Calculated properties

At the PET-MAD-S 1.6 (machine-learned potential) level, CaAl2C2 [No. 164] shows a bulk modulus of 124 GPa.

At the PET-OMat-S (machine-learned potential) level, NiPd3Si8 [Pm-3m] shows a bulk modulus of 128 GPa.

According to DFT (PBEsol), AuGeAs [No. 160] has a bulk modulus of 63 GPa.

According to PET-OMAD-S (machine-learned potential), SrBe2PAs [I4mm] has a bulk modulus of 73 GPa.

According to PET-OMAD-S (machine-learned potential), Ca2MgTe3 [P-3m1] has a bulk modulus of 43 GPa.

At the DFT (PBEsol) level, Mg2Sn2GeO8 [No. 5] shows a bulk modulus of 131 GPa.

According to SevenNet-0 (machine-learned potential), TaNbRu4Co2 [No. 139] has a bulk modulus of 249 GPa.

According to PET-MAD-S 1.6 (machine-learned potential), RbSc2Br7 [No. 65] has a bulk modulus of 32 GPa.